Calculated properties

- Mo3TaSe8 (Imm2, No. 44), (010) biaxial strain, ε = -1%: PBE+D3(BJ) lattice constant a 3.285 Å, lattice constant b 25.31 Å, lattice constant c 5.694 Å, density 7.720 g/cm³, mean distance to the nearest neighbour 2.534 Å, shortest distance from Ta to its first shell of neighbours 2.560 Å
- alpha-W2C (P-3m1): GGA-PBEsol lattice constant a 3.032 Å, lattice constant c 4.649 Å, density 17.04 g/cm³, mean distance to the nearest neighbour 2.113 Å, shortest distance from W to its first shell of neighbours 2.113 Å, longest distance from W to its first shell of neighbours 2.113 Å [measured: a = 2.98, c = 4.71 Å (Cd(OH)2 type, electron diffraction), density = 17.34 g/cm³ (Mo2C type, x-ray)]
- magnesium chromite (Cmc2_1, No. 36), ε_[001] = -1%, uniaxial: GGA-PBE lattice constant a 2.919 Å, lattice constant b 9.432 Å, lattice constant c 9.666 Å, density 4.799 g/cm³, mean distance to the nearest neighbour 1.990 Å, shortest distance from O to its first shell of neighbours 1.958 Å [measured: unstrained MgCr2O4 (magnesiochromite, Fd-3m): density = 4.414 g/cm³]
- Nb4CN2 (I4/mmm, No. 139), (001) biaxial strain, ε = -1.5%: r²SCAN lattice constant a 4.355 Å, lattice constant c 8.775 Å, density 8.215 g/cm³, mean distance to the nearest neighbour 2.154 Å, shortest distance from N to its first shell of neighbours 2.179 Å, longest distance from N to its first shell of neighbours 2.194 Å
- GaAl3As4 (Pmm2): GGA-PBEsol lattice constant a 4.025 Å, lattice constant b 8.050 Å, lattice constant c 5.675 Å, density 4.067 g/cm³, mean distance to the nearest neighbour 2.461 Å
- ordered Ge0.5Si0.5O2 (P-6m2, No. 187), at 8 gigapascals: r²SCAN lattice constant a 5.323 Å, lattice constant c 8.686 Å, density 2.566 g/cm³, mean distance to the nearest neighbour 1.603 Å, shortest distance from Ge to its first shell of neighbours 1.682 Å, longest distance from Ge to its first shell of neighbours 1.683 Å
- titanium orthosilicate (Ima2, No. 46), at 3 gigapascals: r²SCAN lattice constant a 5.505 Å, lattice constant b 9.644 Å, lattice constant c 7.621 Å, density 2.297 g/cm³, mean distance to the nearest neighbour 1.673 Å, mean distance from the Ti site to its 4 nearest neighbours 1.793 Å
- C3Si (P-4m2, No. 115), (001) biaxial strain, ε = -2%: GGA-PBEsol lattice constant a 2.727 Å, lattice constant c 4.131 Å, density 3.466 g/cm³, mean distance to the nearest neighbour 1.664 Å, shortest distance from Si to its first shell of neighbours 1.819 Å, longest distance from Si to its first shell of neighbours 1.819 Å
- NaRbH2O2 (Pm, No. 6), (001) biaxial strain, ε = +1%: GGA-PBE lattice constant a 4.339 Å, lattice constant b 4.171 Å, lattice constant c 6.131 Å, density 2.242 g/cm³, mean distance to the nearest neighbour 1.507 Å, shortest distance from Rb to its first shell of neighbours 2.977 Å
- ordered GaP0.5As0.5 (Pmc2_1, No. 26), ε_[010] = +3.6%, uniaxial: GGA-PBE lattice constant a 3.931 Å, lattice constant b 7.112 Å, lattice constant c 6.498 Å, density 4.486 g/cm³, mean distance to the nearest neighbour 2.425 Å, shortest distance from Ga to its first shell of neighbours 2.403 Å
- CdMgBr2I2 (Pmm2): PBE+D3(BJ) lattice constant a 4.222 Å, lattice constant b 4.228 Å, lattice constant c 12.02 Å, density 4.260 g/cm³, mean distance to the nearest neighbour 2.647 Å, shortest distance from Cd to its first shell of neighbours 2.641 Å
- Zr2HfN3 (P2_1/m, No. 11), ε_[100] = +1%, uniaxial: GGA-PBE lattice constant a 5.668 Å, lattice constant b 3.226 Å, lattice constant c 7.902 Å, density 9.263 g/cm³, mean distance to the nearest neighbour 2.265 Å, shortest distance from Zr to its first shell of neighbours 2.291 Å